Zn2OCl2 (No. 70) | HSE | cell volume per atom 17 A^3/atom
Be4FeGe (No. 216) | r²SCAN | longitudinal sound velocity v_l (polycrystalline) 7.442 km s⁻¹ | transverse elastic wave velocity in the polycrystal 4.327 km s⁻¹ | Debye temperature (elastic) 694.6 K
PuGa (No. 123) | r2SCAN+SOC (remark: not the ground state; doubtful: it includes the strain energy of another functional's geometry) | energy difference ΔE with respect to the I4/mmm phase 51.73 meV per atom
BaNiTe2O8 (No. 148) | LAK | cell volume per atom 15 A^3/atom
Li5PS4Cl2 (No. 38), uniaxially strained by -1.5% along [010] | HSE06@PBE | calculated VBM–CBM gap 3.7 eV
VPd5Te (P4/mmm) | r²SCAN | heat of formation -0.3 eV per atom
Ga3AlSbAs3 (P3m1) | HSE (remark: doubtful: it includes the strain energy of another functional's geometry) | heat of formation -0.4 eV per atom
Zr2S2SeTe (Cm), at 1 GPa | LDA | electronic density of states near the Fermi level (within about 0.2 eV) 0.124 states/eV per atom